Ti$_{2}$GeN (space group #166)
functional: WC
density of states within about 0.2 eV of the Fermi level: 0.647 states/eV per atom
mean Fermi velocity: 3.948 10⁵ m/s

MnTlAl$_{2}$ (space group #139)
functional: DFT-HSE06
remark: not the ground state
density of states within about 0.2 eV of the Fermi level: 0.417 states/eV per atom
spin polarisation near the Fermi level: -22.58 %
largest spin moment on one atom: 4.374 μB

Cu$_{2}$PS$_{4}$ (space group #121), +2.4% (001) biaxial strain
functional: MGGAC
density of states within about 0.2 eV of the Fermi level: 0.826 states/eV per atom

Zr2PdAu3 (space group P4mm)
functional: DFT-HSE06
density of states within about 0.2 eV of the Fermi level: 0.256 states/eV per atom
shear modulus (Hill average): 63.30 GPa
Young's modulus (Hill average): 168.3 GPa
elastic constant C11: 203.2 GPa
elastic constant C12: 159.7 GPa
elastic constant C13: 110.6 GPa

LaCuO$_{3}$ (space group #167), +2.4% [11$\bar{2}$0] uniaxial strain, lateral dimensions fixed
functional: WC
density of states within about 0.2 eV of the Fermi level: 0.287 states/eV per atom
energy relative to the unstrained cell: 4.452 meV/atom
uniaxial stress, positive in tension: 5.508 GPa

B2 rhodium aluminide (space group #221)
functional: DFT-HSE06
density of states within about 0.2 eV of the Fermi level: 0.169 states/eV per atom
mean Fermi velocity: 7.037 10⁵ m/s

D019 WCo3 (space group P63/mmc), -1.5% biaxial strain in the (10-10) plane
functional: optB88-vdW
density of states within about 0.2 eV of the Fermi level: 0.737 states/eV per atom
spin polarisation near the Fermi level: -8.58 %
largest spin moment on one atom: 0.340 μB

ordered V$_{3}$W$_{0.5}$Mo$_{0.5}$ (space group #123)
functional: rMS-RPBEl
density of states within about 0.2 eV of the Fermi level: 1.441 states/eV per atom

Ni$_{5}$ZnSe (space group #123)
functional: DFT-HSE06
density of states within about 0.2 eV of the Fermi level: 0.161 states/eV per atom

TiPd$_{7}$ (space group #225)
functional: DFT-PBEsol
density of states within about 0.2 eV of the Fermi level: 1.108 states/eV per atom
shear modulus (Hill average): 73.37 GPa
Young's modulus (Hill average): 196.6 GPa
elastic constant C11: 260.4 GPa
elastic constant C12: 176.7 GPa
elastic constant C44: 106.8 GPa

MgTiCu$_{2}$Ga$_{2}$ (space group #164)
functional: WC+SOC
density of states within about 0.2 eV of the Fermi level: 0.337 states/eV per atom

Sc3GaO (space group Pm-3m)
functional: DFT-PBEsol
density of states within about 0.2 eV of the Fermi level: 0.577 states/eV per atom
shear modulus (Hill average): 75.01 GPa
Young's modulus (Hill average): 184.7 GPa
elastic constant C11: 224.6 GPa
elastic constant C12: 59.35 GPa
elastic constant C44: 70.34 GPa

MgPd$_{2}$Cu (space group #123)
functional: DFT-PBEsol
density of states within about 0.2 eV of the Fermi level: 0.217 states/eV per atom
mean Fermi velocity: 7.778 10⁵ m/s
shear modulus (Hill average): 55.37 GPa
Young's modulus (Hill average): 146.4 GPa
elastic constant C11: 170.3 GPa
elastic constant C12: 127.2 GPa

YTi$_{2}$InC (space group #123)
functional: SCAN
density of states within about 0.2 eV of the Fermi level: 0.838 states/eV per atom

NbWGe (space group P-62m)
functional: LDA (VWN)
density of states within about 0.2 eV of the Fermi level: 0.410 states/eV per atom

Mg2Pd3Sb (space group P-3m1)
functional: PBEsol+SOC
density of states within about 0.2 eV of the Fermi level: 0.375 states/eV per atom

CrRh4 (space group I4/m), -0.5% uniaxial strain along [100]
functional: WC
density of states within about 0.2 eV of the Fermi level: 1.062 states/eV per atom
spin polarisation near the Fermi level: 21.50 %
largest spin moment on one atom: 2.215 μB

ordered ScTe$_{0.5}$Se$_{0.5}$ (space group #187), +1.5% uniaxial strain parallel to [0001]
functional: SG4
density of states within about 0.2 eV of the Fermi level: 0.775 states/eV per atom
mean Fermi velocity: 3.067 10⁵ m/s
energy relative to the unstrained cell: 1.377 meV/atom
uniaxial stress, positive in tension: 1.023 GPa

ordered Hf$_{0.5}$Ti$_{0.5}$N (space group #141), constrained to the HfZrN$_{2}$ lattice
functional: DFT-r2SCAN
density of states within about 0.2 eV of the Fermi level: 0.431 states/eV per atom

ZrW$_{2}$Mo$_{2}$C$_{5}$ (space group #156), constrained to the TaW$_{2}$Mo$_{2}$C$_{5}$ lattice
functional: DFT (LDA)
density of states within about 0.2 eV of the Fermi level: 0.373 states/eV per atom

MnPd$_{2}$Pb (space group #225), +2.4% (001) biaxial strain
functional: r2SCAN+SOC
density of states within about 0.2 eV of the Fermi level: 0.462 states/eV per atom
largest spin moment on one atom: 4.238 μB
largest orbital moment on one atom, in size: 0.007 μB

LaRu$_{2}$Al$_{2}$B (space group #123)
functional: DFT-PBEsol
density of states within about 0.2 eV of the Fermi level: 0.352 states/eV per atom
Drude plasma energy (mean over directions): 3.000 eV
Drude plasma energy (in the basal plane): 2.672 eV
Drude plasma energy (along c): 3.567 eV
resistivity times mean free path, ρλ (mean over directions): 24.30 10⁻¹⁶ Ω m²
resistivity times mean free path, ρλ (in the basal plane): 27.77 10⁻¹⁶ Ω m²

Hf$_{3}$Ti$_{2}$In (space group #65), pressurized to 1.5 GPa
functional: DFT-r2SCAN
density of states within about 0.2 eV of the Fermi level: 1.111 states/eV per atom

GaAl2P3 (space group Immm)
functional: rSCAN
density of states within about 0.2 eV of the Fermi level: 0.399 states/eV per atom